Calculated properties

We ran HSE06 on interstitial Au in alpha-quartz SiO2 in P3221 (in the lowest form on its migration path) (remark: a rival form or path lies close; not checked against measurements) and found that its V_rel (q = +1, EF = VBM) is 21.8 Å3 and its defect relaxation volume in charge state +1 at EF = E_CBM is 38.6 Å3. When phosphorus on the silicon site in zircon-type HfSiO4 (most favourable atomic arrangement for each defect charge) is calculated with DD-r2SCAN (remark: not checked against measurements), the V_rel (q = +1, EF = VBM) is -1.8 Å3, the defect relaxation volume in charge state +1 at EF = E_CBM is 2.1 Å3, the strain derivative of the defect formation energy, dE_f/dε, for biaxial tension in the (001) plane, q = +1, EF at the VBM is 0 meV/% and the ∂E_form/∂ε for [100] uniaxial loading with free lateral relaxation, tensile strain positive, charge +1, Fermi energy at the VBM is 0 meV/%. When a pair made of nitrogen on the oxygen site and titanium on the hafnium site in monoclinic HfO2 (most favourable atomic arrangement for each defect charge) is calculated with DD-r2SCAN (remark: not checked against measurements), the V_rel (q = -1, EF = VBM) is -1.8 Å3, the defect relaxation volume in charge state -1 at EF = E_CBM is -3.1 Å3, the strain derivative of the defect formation energy, dE_f/dε, for biaxial tension in the (001) plane, q = -1, EF at the VBM is 72 meV/% and the ∂E_form/∂ε for [100] uniaxial loading with free lateral relaxation, tensile strain positive, charge -1, Fermi energy at the VBM is -25 meV/%. When tin at an interstitial site in wurtzite ZnO in P63mc, No. 186 (most stable configuration on the diffusion path) is calculated with PBEsol (remark: a rival form or path lies close; not checked against measurements), the V_rel (q = +2, EF = VBM) is 28.3 Å3 and the defect relaxation volume in charge state +2 at EF = E_CBM is 31.5 Å3. We ran r²SCAN on As on Si's site next to Ga on Si's site in diamond cubic Si in Fd-3m (in its lowest form at each charge) and found that its Ω_rel at q = 0 is 4.9 Å3, its dE_f/dε for biaxial strain in the (001) plane, tension positive, q = 0 is -37 meV/% and its strain coefficient of the formation energy for uniaxial stress along [110], tension positive, charge state q = 0 is -18 meV/%. When hydrogen at an interstitial site in θ-Al2O3 (most stable configuration on the diffusion path) is calculated with PBEsol (remark: not checked against measurements), the V_rel (q = -1, EF = VBM) is 5.9 Å3 and the defect relaxation volume in charge state -1 at EF = E_CBM is -1.3 Å3. We ran HSE06 on aluminum on the germanium site in argutite (GeO2) (most favourable atomic arrangement for each defect charge) (remark: not checked against measurements) and found that its Ω_rel at q = 0 is 0.7 Å3. When interstitial P in MgO in Fm-3m (in the lowest form on its migration path) is calculated with r²SCAN (remark: a rival form or path lies close; not checked against measurements), the V_rel (q = +3, EF = VBM) is 31.3 Å3 and the defect relaxation volume in charge state +3 at EF = E_CBM is 60.8 Å3. When a pair made of fluorine on the oxygen site and a nitrogen vacancy in sinoite (Si2N2O) (most favourable atomic arrangement for each defect charge) is calculated with HSE06 (remark: not checked against measurements), the V_rel (q = -1, EF = VBM) is -4.2 Å3 and the defect relaxation volume in charge state -1 at EF = E_CBM is -13.4 Å3. We ran HSE06 on oxygen on the phosphorus site in zinc-blende InP in F-43m, No. 216 (most favourable atomic arrangement for each defect charge) and found that its Ω_rel at q = 0 is -19.1 Å3, its dE_f/dε for biaxial strain in the (001) plane, tension positive, q = 0 is 77 meV/% and its strain coefficient of the formation energy for uniaxial stress along [110], tension positive, charge state q = 0 is 38 meV/%. When a pair made of carbon on the oxygen site and hydrogen at an interstitial site in monoclinic Ga2O3 (most favourable atomic arrangement for each defect charge) is calculated with DD-r2SCAN (remark: not checked against measurements), the V_rel (q = +1, EF = VBM) is 8.4 Å3, the defect relaxation volume in charge state +1 at EF = E_CBM is 15.6 Å3, the strain derivative of the defect formation energy, dE_f/dε, for biaxial tension in the (001) plane, q = +1, EF at the VBM is -285 meV/% and the ∂E_form/∂ε for [100] uniaxial loading with free lateral relaxation, tensile strain positive, charge +1, Fermi energy at the VBM is -123 meV/%. When hydrogen at an interstitial site in bcc Nb (most stable configuration on the diffusion path) is calculated with RPBE (remark: the same calculation in PBEsol missed its lab check), the relaxation volume is 3.2 Å3. When H trapped at a vacancy of C in Mo2C in Pbcn (H next to 6 Mo) is calculated with r²SCAN (remark: rough, from a coarse k-mesh), the relaxation volume is -3.0 Å3. We ran r²SCAN on a molybdenum vacancy in Al8Mo3 in C2/m, No. 12 (molybdenum site, Wyckoff 2a, monoclinic angle β = 101°) and found that its ΔV_rel, 220-site supercell is -1.6 Å3 and its distance from the vacancy to the nearest Al atom is 2.49 angstrom. When interstitial N in monoclinic ZrO2 in P21/c (in its lowest form at each charge) is calculated with HSE06 (remark: not checked against measurements), the V_rel (q = -1, EF = VBM) is 4.7 Å3, the defect relaxation volume in charge state -1 at EF = E_CBM is 5.3 Å3, the strain derivative of the defect formation energy, dE_f/dε, for biaxial tension in the (001) plane, q = -1, EF at the VBM is -99 meV/% and the ∂E_form/∂ε for [100] uniaxial loading with free lateral relaxation, tensile strain positive, charge -1, Fermi energy at the VBM is -52 meV/%. When manganese on the gallium site in zinc-blende GaAs in F-43m, No. 216 (most favourable atomic arrangement for each defect charge) is calculated with r²SCAN, the Ω_rel at q = 0 is 2.2 Å3, the dE_f/dε for biaxial strain in the (001) plane, tension positive, q = 0 is -11 meV/%, the lowest slope of formation energy vs. tensile strain among defect orientations, uniaxial stress along [110], charge 0 is -6 meV/% and the strain derivative of the defect formation energy for uniaxial stress along [110] (tensile strain positive), charge state 0, maximum over defect orientations is -6 meV/%. We ran PBEsol on a substitutional yttrium impurity in hcp Co (remark: the same calculation in RPBE missed its lab check) and found that its relaxation volume is 12.2 Å3, its biaxial strain coefficient of the formation energy, (001) plane, tensile strain positive is -238 meV/% and its strain coefficient of the formation energy for uniaxial stress along [100], tension positive is -70 meV/%. We ran DD-r2SCAN on Ta on Ge's site in diamond-cubic Ge in Fd-3m (in its lowest form at each charge) and found that its Ω_rel at q = 0 is 9.5 Å3, its minimum dE_f/dε over defect orientations for biaxial tensile strain in the (001) plane, charge state 0 is -69 meV/%, its largest (most positive or least negative) strain derivative of the formation energy among defect orientations, (001) biaxial tension, q = 0 is -32 meV/%, its lowest slope of formation energy vs. tensile strain among defect orientations, uniaxial stress along [110], charge 0 is -34 meV/% and its strain derivative of the defect formation energy for uniaxial stress along [110] (tensile strain positive), charge state 0, maximum over defect orientations is -16 meV/%. We ran HSE06 on tin on the indium site in CuAu-I ordered In0.5Ga0.5As in P-4m2, No. 115 (ordered alloy, lowest-energy configuration for each charge state) (remark: not checked against measurements) and found that its V_rel (q = +1, EF = VBM) is 2.4 Å3, its defect relaxation volume in charge state +1 at EF = E_CBM is 19.1 Å3, its strain derivative of the defect formation energy, dE_f/dε, for biaxial tension in the (001) plane, q = +1, EF at the VBM is -52 meV/% and its strain derivative of the defect formation energy, dE_f/dε, for uniaxial tensile stress along [100] (tetragonal cell axes), q = +1, EF at the VBM is -25 meV/%. We ran PBEsol on Ge on Ta's site in rock-salt TaC in Fm-3m (remark: not checked against measurements) and found that its relaxation volume is 0.3 Å3, its biaxial strain coefficient of the formation energy, (001) plane, tensile strain positive is -10 meV/% and its strain coefficient of the formation energy for uniaxial stress along [100], tension positive is -4 meV/%. We ran r²SCAN on a pair made of oxygen on the nitrogen site and hydrogen at an interstitial site in w-AlN (most favourable atomic arrangement for each defect charge) (remark: not checked against measurements) and found that its Ω_rel at q = 0 is 2.4 Å3, its dE_f/dε for biaxial strain in the (001) plane, tension positive, q = 0 is -2 meV/% and its strain coefficient of the formation energy for uniaxial stress along [100], tension positive, charge state q = 0 is -1 meV/%. We ran HSE06 on a pair made of germanium on the gallium site and hydrogen at an interstitial site in alpha-GaN (most favourable atomic arrangement for each defect charge) (remark: not checked against measurements) and found that its Ω_rel at q = 0 is 1.8 Å3, its dE_f/dε for biaxial strain in the (001) plane, tension positive, q = 0 is -2 meV/%, its lowest slope of formation energy vs. tensile strain among defect orientations, uniaxial stress along [100], charge 0 is -16 meV/% and its strain derivative of the defect formation energy for uniaxial stress along [100] (tensile strain positive), charge state 0, maximum over defect orientations is 7 meV/%. We ran r²SCAN on a pair made of carbon on the nitrogen site and a nitrogen vacancy in cubic BN (most favourable atomic arrangement for each defect charge) (remark: not checked against measurements) and found that its Ω_rel at q = 0 is 0.9 Å3, its minimum dE_f/dε over defect orientations for biaxial tensile strain in the (001) plane, charge state 0 is -45 meV/%, its largest (most positive or least negative) strain derivative of the formation energy among defect orientations, (001) biaxial tension, q = 0 is -15 meV/%, its lowest slope of formation energy vs. tensile strain among defect orientations, uniaxial stress along [110], charge 0 is -35 meV/% and its strain derivative of the defect formation energy for uniaxial stress along [110] (tensile strain positive), charge state 0, maximum over defect orientations is -8 meV/%. We ran r²SCAN on migration of the niobium vacancy in NbB2 in P6/mmm, No. 191 (self-diffusion) and found that its relaxation volume Ω_rel of the lowest-energy state is -4.6 Å3 and its V_rel (saddle point) is 2.5 Å3. We ran r²SCAN on tantalum on the silicon site in CoSi2 in Fm-3m, No. 225 and found that its ΔV_rel, 192-site supercell is 9.0 Å3, its nearest defect atom–Co distance is 2.36 angstrom and its net atomic charge of the Ta defect atom from Bader analysis is 1.37 e. When a pair made of hydrogen at an interstitial site and oxygen at an interstitial site in 4H-SiC (most favourable atomic arrangement for each defect charge) is calculated with HSE06 (remark: not checked against measurements), the V_rel (q = +1, EF = VBM) is 11.2 Å3, the defect relaxation volume in charge state +1 at EF = E_CBM is 11.6 Å3, the strain derivative of the defect formation energy, dE_f/dε, for biaxial tension in the (001) plane, q = +1, EF at the VBM is -360 meV/%, the minimum ∂E_form/∂ε over orientations, uniaxial tension along [100] with lateral relaxation, charge state +1, Fermi level at Ev is -186 meV/% and the formation energy change per unit tensile strain under [100] uniaxial stress, highest value over orientations, q = +1, EF at the valence band maximum is -56 meV/%. We ran r²SCAN on a copper self-interstitial in Cu in Fm-3m, No. 225 (copper split-interstitial pair centered on an copper lattice site, approx. ⟨100⟩-oriented) and found that its ΔV_rel, 108-site supercell is 21.7 Å3, its Sf^vib is 10.2 k_B and its net atomic charge of interstitial Cu from Bader analysis is -0.12 e. We ran PBEsol on nickel on the ruthenium site in B2 RuAl in Pm-3m, No. 221 (remark: not checked against measurements) and found that its relaxation volume is -2.6 Å3, its biaxial strain coefficient of the formation energy, (001) plane, tensile strain positive is 37 meV/% and its strain coefficient of the formation energy for uniaxial stress along [100], tension positive is 13 meV/%. We ran HSE06 on Y on Si's site in beta-Si3N4 in P63/m (in its lowest form at each charge) (remark: not checked against measurements) and found that its V_rel (q = -1, EF = VBM) is 17.4 Å3, its defect relaxation volume in charge state -1 at EF = E_CBM is 15.1 Å3, its strain derivative of the defect formation energy, dE_f/dε, for biaxial tension in the (001) plane, q = -1, EF at the VBM is -363 meV/%, its minimum ∂E_form/∂ε over orientations, uniaxial tension along [100] with lateral relaxation, charge state -1, Fermi level at Ev is -172 meV/% and its formation energy change per unit tensile strain under [100] uniaxial stress, highest value over orientations, q = -1, EF at the valence band maximum is -55 meV/%. We ran r²SCAN on a copper-on-aluminum antisite defect in CuAl2 in I4/mcm, No. 140 and found that its ΔV_rel, 192-site supercell is -4.3 Å3, its nearest defect atom–Cu distance is 2.58 angstrom and its net atomic charge of the Cu defect atom from Bader analysis is -0.36 e. When interstitial Cl in OsAl in Pm-3m is calculated with r²SCAN, the ΔV_rel, 216-site supercell is 21.3 Å3, the nearest defect atom–Al distance is 2.11 angstrom and the net atomic charge of the Cl defect atom from Bader analysis is -1.08 e. When a pair made of nitrogen on the oxygen site and a gallium vacancy in InGaZnO4 in P2/m, No. 10 (cation-ordered structure, lowest-energy configuration for each charge state) is calculated with DD-r2SCAN (remark: the pair may not be bound; not checked against measurements), the V_rel (q = -3, EF = VBM) is 8.7 Å3 and the defect relaxation volume in charge state -3 at EF = E_CBM is -2.3 Å3.